compound	space group	theory	ρλ product along the least favorable axis [×10⁻¹⁶ Ω m²]
Sc₂Ti₄Ge₃N₃	C2/c	DFT-r2SCAN	29.8